{"compound": "MoNiP₂", "space_group": "P3̄m1", "system": "ε_biax = -1.6% in the (0001) plane", "method": "GGA-PBEsol", "density of states within about 0.2 eV of the Fermi level [states/eV per atom]": 0.251, "energy relative to the unstrained cell [meV/atom]": 7.300, "mean in-plane stress, positive in tension [GPa]": -5.558}
{"compound": "CuNi3", "space_group": "Pm-3m", "system": "at 8 GPa", "method": "GGA-PBE", "remark": "doubtful", "density of states within about 0.2 eV of the Fermi level [states/eV per atom]": 1.163, "spin polarisation near the Fermi level [%]": -61.25}
{"compound": "Co₅Cu", "space_group": "P6̄2m", "system": "uniaxially strained by +2.4% along [11̄00]", "method": "DFT-LDA", "density of states within about 0.2 eV of the Fermi level [states/eV per atom]": 0.837, "spin polarisation near the Fermi level [%]": -60.05, "largest spin moment on one atom [μB]": 1.546}
{"compound": "WReS₄", "system": "two-dimensional structure, uniaxial ε = +1% along the shortest lattice translation", "method": "DFT-LDA", "density of states within about 0.2 eV of the Fermi level [states/eV per atom]": 0.497, "energy relative to the unstrained cell [meV/atom]": 0.812, "uniaxial stress, positive in tension [N/m]": 0.986}
{"compound": "TaMoS2Se2", "space_group": "Pm", "method": "r2SCAN meta-GGA", "density of states within about 0.2 eV of the Fermi level [states/eV per atom]": 0.504}
{"compound": "AsGaSe2Te", "space_group": "R3m", "method": "DFT-LDA", "density of states within about 0.2 eV of the Fermi level [states/eV per atom]": 0.165}
{"compound": "SiC", "space_group": "Imm2", "method": "GGA-PBE", "density of states within about 0.2 eV of the Fermi level [states/eV per atom]": 0.210}
{"compound": "Zn₃InPAs₂", "space_group": "P6̄m2", "method": "WC", "density of states within about 0.2 eV of the Fermi level [states/eV per atom]": 0.464}
{"compound": "ZrTaGe₂", "space_group": "Pmmm", "method": "GGA-PBE", "density of states within about 0.2 eV of the Fermi level [states/eV per atom]": 0.519, "shear modulus (Hill average) [GPa]": 59.31, "Young's modulus (Hill average) [GPa]": 154.9, "Poisson's ratio (Hill average)": 0.306, "longitudinal speed of sound in a polycrystal [km/s]": 4.714, "transverse speed of sound in a polycrystal [km/s]": 2.491}
{"compound": "Ti₂W₅", "space_group": "Fmmm", "method": "LAK", "density of states within about 0.2 eV of the Fermi level [states/eV per atom]": 0.753}
{"compound": "NbMoN₂", "space_group": "P3̄m1", "method": "DFT-LDA", "density of states within about 0.2 eV of the Fermi level [states/eV per atom]": 0.403, "mean Fermi velocity [10⁵ m/s]": 5.981}
{"compound": "Pt3PdGeSi3", "space_group": "Pm", "system": "-1% biaxial strain in the (100) plane", "method": "GGA-PBEsol", "density of states within about 0.2 eV of the Fermi level [states/eV per atom]": 0.237, "energy relative to the unstrained cell [meV/atom]": 2.388, "mean in-plane stress, positive in tension [GPa]": -2.620}
{"compound": "YH₂", "space_group": "Fm3̄m", "system": "in the LaH₂ lattice", "method": "DFT-LDA", "density of states within about 0.2 eV of the Fermi level [states/eV per atom]": 0.296, "mean Fermi velocity [10⁵ m/s]": 5.303}
{"compound": "NbWSe₄", "space_group": "P6̄m2", "method": "WC", "density of states within about 0.2 eV of the Fermi level [states/eV per atom]": 0.462}
{"compound": "AgCu2In", "space_group": "Pm", "method": "AM05", "density of states within about 0.2 eV of the Fermi level [states/eV per atom]": 0.324}
{"compound": "MoTaSi₂", "space_group": "R3̄m", "method": "GGA-PBEsol", "density of states within about 0.2 eV of the Fermi level [states/eV per atom]": 0.901, "mean Fermi velocity [10⁵ m/s]": 3.697}